missing O atom near the interface of amorphous SiO2 with amorphous InGaZnO4, atomistic model 2, 3.2 Å from interface 1 in a-InGaZnO4, coordinated by 2 Ga and 1 Zn by HSE06 hybrid DFT (remark: one site in one model; a metastable level; the glass itself may hold the carrier; not converged with the cell's size; this method missed its lab check) -> +1/0 trap level above the valence band edge of amorphous InGaZnO4 1.99 eV, E_CBM(a-InGaZnO4) − ε(+1/0) 0.63 eV, +1/0 trap level above the valence band edge of amorphous SiO2 3.45 eV, E_CBM(a-SiO2) − ε(+1/0) 4.02 eV